DFT results

* PtAuAg2 (11-20) surface [No. 187], thickness t = 7.0 Å: DFT (PBEsol) surface energy per unit area 1.44 J/m^2